1. tetragonal Co$_{2}$NiSi$_{6}$ (I4/mmm), neutral vacant silicon site (Va$_{Si}$) (next to 4 Co), pure-element reservoirs, 45-atom supercell: DFT (LDA) (remark: doubtful: it includes the strain energy of another functional's geometry) energy of formation 2.9 eV
2. rhombohedral ordered Sc$_{0.5}$In$_{0.5}$N (R$\bar{3}$m), neutral vacant indium site (Va$_{In}$), pure-element reservoirs, 32-atom supercell: SevenNet-0 (machine-learned potential) energy of formation 1.4 eV
3. rhombohedral ordered Hf$_{0.5}$Ti$_{0.5}$C (R$\bar{3}$m), neutral vacant hafnium site (Va$_{Hf}$), pure-element reservoirs, 28-atom supercell: DFT-PBE energy of formation 8.7 eV
4. orthorhombic MoPt$_{2}$Si$_{3}$ (Pmc2$_{1}$), neutral vacant molybdenum site (Va$_{Mo}$), pure-element reservoirs, 24-atom supercell: DFT-r2SCAN energy of formation 2.6 eV
5. monoclinic InAlBN$_{3}$ (Cm), neutral vacant nitrogen site (Va$_{N}$) (site 5 of 6), pure-element reservoirs, 36-atom supercell: PET-OMat-S (machine-learned potential) energy of formation 3.6 eV
6. tetragonal ScSi$_{2}$TaO$_{8}$ (I$\bar{4}$m2), neutral vacant oxygen site (Va$_{O}$) (site 1 of 2), pure-element reservoirs, 36-atom supercell: vdW-DF-cx (remark: doubtful: it includes the strain energy of another functional's geometry) energy of formation 5.7 eV
7. orthorhombic ordered Hf$_{0.75}$Zr$_{0.25}$O$_{2}$ (Amm2), neutral vacant oxygen site (Va$_{O}$) (site 3 of 6), pure-element reservoirs, 24-atom supercell: SevenNet-l3i5 (machine-learned potential) energy of formation 6.1 eV
8. TaNb3S8 (P2/m), neutral Nb vacancy (site 3 of 3), 24-atom cell, from the pure elements: PBE+D3(BJ) energy of formation 5.0 eV
9. monoclinic Na$_{2}$AgCuO$_{4}$ (Pm), neutral copper-on-silver antisite defect (Cu$_{Ag}$), +0.5% biaxial strain in the (100) plane of the ordered structure, 32-atom supercell, referenced to the pure elements: DFT (LDA) (remark: doubtful: it includes the strain energy of another functional's geometry) energy of formation -1.2 eV
10. tetragonal ZrOSe (P4/nmm), neutral vacant selenium site (Va$_{Se}$), pure-element reservoirs, 24-atom supercell: PET-OMat-S (machine-learned potential) energy of formation 2.6 eV
11. trigonal GaSb (P3m1), neutral vacant gallium site (Va$_{Ga}$), Sb-rich limit, 36-atom supercell: DFT-PBEsol (remark: doubtful) energy of formation 1.6 eV
12. MgB2Si2 (P21/c), neutral Si vacancy, 30-atom cell, from the pure elements: DFT-r2SCAN energy of formation 3.9 eV